First-principles data

HfTiNbAu [P4mm]
functional: GGA-PBEsol
lowest optical phonon at the zone centre (negative if imaginary): 102.1 cm⁻¹